Simulation summary

* rhombohedral AlF$_3$, Re-on-Al substitution: DD-RSH-CAM (remark: this charge state isn't settled) d$_{NN}$(Re–F) at q = -2 1.91 Å, Re dopant offset from the lattice site at q = -2 1.05 Å, d$_{NN}$(Re–F) at q = -3 1.93 Å, Re dopant offset from the lattice site at q = -3 1.07 Å, d$_{NN}$(Re–F) at q = -4 2.07 Å, Re dopant offset from the lattice site at q = -4 0.48 Å
* CaF2 (Fm-3m), Re on Ca's site: r2SCAN d$_{NN}$(Re–F) at q = +1 2.17 Å, Re dopant offset from the lattice site at q = +1 0.00 Å, d$_{NN}$(Re–F) at q = 0 2.00 Å, Re dopant offset from the lattice site at q = 0 1.03 Å, d$_{NN}$(Re–F) at q = -1 2.06 Å, Re dopant offset from the lattice site at q = -1 1.24 Å